First-principles data

formula & space group & system & theory & remark & result & observed \\
\hline
Sr₂HfTaO₆ & #87 & - & DFT-r2SCAN & - & density of states within about 0.2 eV of the Fermi level 0.220 states/eV per atom & - \\
LaIr₃Pb₂ & #191 & - & DFT-PBEsol & - & formation energy 0.04 eV/atom & - \\
In₃GaSbBi₃ & #25 & -1% axial strain in the [100] direction & DFT-PBEsol & doubtful & density of states within about 0.2 eV of the Fermi level 0.294 states/eV per atom & - \\
chalcopyrite CuAlS₂ & - & +1.5% axial strain in the [100] direction & DFT-PBE & - & mean electron effective mass 0.21 m_e & unstrained CuAlS2 (I-42d): electron mass = 0.12 m_e (single crystal, exciton reflectivity analysis) \\
ordered TiS₁.₅Se₀.₅ & - & freestanding sheet & DFT (LDA) & - & density of states within about 0.2 eV of the Fermi level 0.230 states/eV per atom & - \\
TiO₂ & #152 & +0.5% axial strain in the [0001] direction & DFT (LDA) & - & mean electron effective mass 1.16 m_e & unstrained TiO2 (anatase, I41/amd): electron mass = 1 m_e (approximate) \\
tetragonal BeSO₄ & - & pressurized to 6 GPa & DFT-PBE & - & lowest optical phonon at the zone centre (negative if imaginary) 210.7 cm⁻¹; mean electronic relative permittivity 2.558 & - \\
ordered Ga₀.₅Al₀.₅P₀.₇₅As₀.₂₅ & #6 & biaxial ε_∥ = +3.6%, (100) plane & GW (G0W0@PBE) & - & calculated band gap 1.60 eV & - \\